## OsIrSb4C6O6F26 (space group P1)
r2SCAN+rVV10 results
remark: the magnetic order is undecided
net moment: 0.02 μB/atom

## RhSn7W8O32 (space group C2)
r2SCAN results
net moment: 0.00 μB/atom

## HfB12 (space group Fm-3m)
r2SCAN results
net moment: 0.00 μB/atom

## Nb15Ba2O32 (space group R-3)
r2SCAN results
net moment: 0.02 μB/atom

## Ti5Sc3N8 (space group R-3m)
r2SCAN results
net moment: 0.00 μB/atom

## Ti7HfCa32N32 (space group P1)
r2SCANh results
net moment: 0.00 μB/atom

## GaAg3Mg2 (space group Cmmm)
r2SCAN results
net moment: 0.00 μB/atom

## CaZr4Se8 (space group R-3m)
r2SCAN+rVV10 results
net moment: 0.00 μB/atom

## GaZn2NaSe4 (space group I-42m)
r2SCAN+rVV10 results
net moment: 0.00 μB/atom

## Mn2Li4Si3O10 (space group C2/c)
r2SCAN+U results
net moment: 0.00 μB/atom

## Fe3Mn2Li5O10 (space group C2/c)
r2SCAN+U results
net moment: 0.00 μB/atom

## Cr4CoNiS8 (space group F-43m)
r2SCAN results
net moment: 0.50 μB/atom